First-principles data

Compound & Symmetry & System & Theory & r²SCAN ΔE$_{ads}$(F) [eV] \\
\hline
Ti$_{3}$Pd$_{2}$AuBN$_{2}$ & P$\bar{3}$m1, no. 164 & (0001) surface & DFT-r2SCAN & 0.88 \\
Ti4PtAuC3 & P21/m & (001) surface, slab: large & DFT-r2SCAN & 0.32 \\
MoN & P6$_{3}$/mmc, no. 194 & (10$\bar{1}$0) surface & DFT-r2SCAN & -1.78 \\
Ti$_{2}$Mo$_{7}$CuGe$_{5}$C$_{6}$ & P31m, no. 157 & (0001) surface, slab: large & DFT-r2SCAN & -0.66 \\